{"formula": "an O vacancy in amorphous In-Ga oxide (In:Ga = 3:1)", "case": "180-atom sample no. 4, Fermi level at the conduction band minimum, against ½O2", "xc": "HISS", "remark": "a learned potential made the glass; not checked against measurements", "formation energy at the most stable site (charge +2) [eV]": 1.96}
{"formula": "interstitial H in amorphous In-Sn-Zn oxide (In:Sn:Zn = 3:1:2)", "case": "145-atom sample no. 5, Fermi level at the conduction band minimum, against ½H2", "xc": "DD-PBE0", "remark": "a learned potential made the glass; not checked against measurements; includes a lasting rearrangement of the glass", "formation energy at the most stable site (charge -1, as a hydroxyl beside two trapped electrons) [eV]": 0.01}
{"formula": "hydrogen interstitial (H_i) in a-In-Ga-Zn-O with In:Ga:Zn = 4:2:3", "case": "EF at CBM, ½H2 as reference state, 168-atom structure no. 2", "xc": "HISS", "remark": "a learned potential made the glass; not checked against measurements; includes a lasting rearrangement of the glass", "formation energy at the most stable site (charge -1, as a hydroxyl beside two trapped electrons) [eV]": -0.13}
{"formula": "interstitial H in amorphous In-Ga-Sn oxide (In:Ga:Sn = 4:1:1)", "case": "155-atom sample no. 6, Fermi level at the conduction band minimum, against ½H2", "xc": "HISS", "remark": "a learned potential made the glass; not checked against measurements", "formation energy at the most stable site (charge +1) [eV]": -1.41, "formation energy at the most stable site (charge -1, counting only the hydride at -1) [eV]": 0.73}
{"formula": "hydrogen interstitial (H_i) in a-In-Sn-Zn-O with In:Sn:Zn = 1:1:1", "case": "EF at CBM, ½H2 as reference state, 150-atom structure no. 1", "xc": "r²SCAN", "remark": "a learned potential made the glass; not checked against measurements; the trap may ionise in a larger cell; includes a lasting rearrangement of the glass", "formation energy at the most stable site (charge -1, as a hydroxyl beside two trapped electrons) [eV]": 0.67}
{"formula": "H interstitial in amorphous In-Mg-O (In:Mg = 5:1)", "case": "EF at CBM, ½H2 as reference state, 145-atom structure no. 3", "xc": "DD-PBE0", "remark": "a learned potential made the glass; not checked against measurements", "formation energy at the most stable site (charge +1) [eV]": -1.15, "formation energy at the most stable site (charge -1, counting only the hydride at -1) [eV]": 0.93}
{"formula": "V_O in a-In-Zn-O (In:Zn = 1:2)", "case": "EF at CBM, ½O2 as reference state, 156-atom structure no. 7", "xc": "HISS", "remark": "a learned potential made the glass; not checked against measurements", "formation energy at the most stable site (charge 0) [eV]": 2.74}